Computed values

| Compound | Symmetry | Case | Method | Result |
|---|---|---|---|---|
| monoclinic As1 Nb2 P1 | Cm | - | DFT (r2SCAN) | lattice parameter a 12.09 Å; cell parameter along the b axis 3.392 Å; c lattice constant 6.805 Å; ρ_calc 7.236 g/cm^3; average distance from each atom to its closest neighbor 2.565 Å; lattice angle β of the conventional cell 106.4 degrees |
| triclinic Al3 In3 N4 P2 | P1 | Se on the P site (Se_P) (next to 4 Al), 1 out of 4 | DFT (r2SCAN) | lattice parameter a 3.503 Å; cell parameter along the b axis 5.891 Å; c lattice constant 9.543 Å; ⟨dNN⟩ (dopant site, 4-fold coordination) 2.504 Å; lattice volume change on a per-atom basis 1.901 % |